Simulation summary

AgCu2SSe3Ta (#8) by DFT-PBEsol -> B0 35 GPa
As7P (#1) by r2SCAN+D3(BJ) -> B0 32 GPa